First-principles data

With RPBE//r2SCAN+rVV10, we obtain for the ligand transfer F* + SiCl2(CH3)2 → Cl* + SiFCl(CH3)2, which hands Cl to a top Zn atom (originally bonded to 4 F and 1 O) on fluorinated (10-10)-oriented wurtzite ZnO, fluorine areal density 11.9×10¹⁴ cm⁻² (surface area of 1.34 nm² per cell) (remark: r2SCAN+rVV10 missed its lab check on barriers; a higher saddle may lie on the way; a more strongly bound state lies off this path; the surface is metastable, as it has a lower form) an overall activation energy with desorption included, taken as the largest climb from any state to a later one of 1.10 eV.
Calculations on CH on Se's site in free-standing monolayer PdSe2 (pentagonal) with r2SCAN+rVV10 (remark: a lower bound, as the guest's own compounds aren't counted; not checked against measurements) yield a formation energy in the neutral charge state in the Se-rich limit, with C referenced to graphite and H to gas-phase H2 of 2.93 eV and a formation energy in the neutral charge state in the Pd-rich limit, with C referenced to graphite and H to gas-phase H2 of 2.67 eV.
With r2SCAN+rVV10 on rescaled r2SCAN geometries, we obtain for phosphorus trapped by the aluminum vacancy in TiAlN2 (I41/amd) (3 N adjacent to P, one Ti atom relocated from its regular position to one of the Al sites) (remark: not checked against measurements; the small cell strains the interstitial, raising its energy; the lone vacancy reconstructs, with one Ti atom moved from its own site to a site of Al) a ZPE-uncorrected E_bind(P_i–vacancy) with attraction taken as positive of 3.82 eV and a trapping energy of interstitial phosphorus at the vacancy (positive if trapping is favourable, including r2SCAN zero-point energy) of 3.83 eV.
Calculations on NaCl-type AlN with 12.5% Li and 12.5% V substitution on the cation sublattice (relaxed lattice parameters and positions (zero stress), one Al36Li6V6N48 SQS, no configurational averaging) with HSE06 on r2SCAN+rVV10 geometries (remark: the same calculation in r2SCAN+rVV10 missed its lab check; a structure wasn't relaxed in its final electronic state; a structure has almost no gap, so the k-mesh may be too coarse; sensitive to the k-mesh or electronic state) yield an energy relative to the wurtzite-type (B4) structure of 70.8 meV per formula unit.